{"compound": "monoclinic HfZrN2", "space_group": "Cm, monoclinic", "method": "WC", "remark": "doubtful: it includes the strain energy of another functional's geometry", "energy relative to the C2/m order with 50% unlike pairs [meV/atom]": -0.152}
{"compound": "monoclinic Ta2Nb4C3", "space_group": "Cm, monoclinic", "method": "WC", "remark": "doubtful: it includes the strain energy of another functional's geometry", "energy relative to the C2/m order with 50% unlike pairs [meV/atom]": -0.602}
{"compound": "YSc2N3", "space_group": "P-3m1", "method": "DFT (PBEsol)", "energy relative to the C2/m order with 50% unlike pairs [meV/atom]": -12.69}
{"compound": "monoclinic MgZn2O3", "space_group": "C2/m, monoclinic", "system": "C2/m order with 44% unlike pairs", "method": "DFT (PBE)", "remark": "doubtful: it includes the strain energy of another functional's geometry", "energy relative to the C2/m order with 50% unlike pairs [meV/atom]": 1.390}
{"compound": "monoclinic Mg2ZnO3", "space_group": "C2/m, monoclinic", "system": "C2/m order with 44% unlike pairs", "method": "DFT (LDA)", "remark": "doubtful: it includes the strain energy of another functional's geometry", "energy relative to the C2/m order with 50% unlike pairs [meV/atom]": 3.774}
{"compound": "monoclinic Pt3S2Se4", "space_group": "C2/m, monoclinic", "system": "C2/m order with 44% unlike pairs", "method": "optB88-vdW", "remark": "doubtful: it includes the strain energy of another functional's geometry", "energy relative to the C2/m order with 50% unlike pairs [meV/atom]": 1.286}
{"compound": "monoclinic Zr3CN2", "space_group": "C2/m, monoclinic", "method": "rSCAN", "remark": "doubtful: it includes the strain energy of another functional's geometry", "energy relative to the C2/m order with 50% unlike pairs [meV/atom]": -3.312}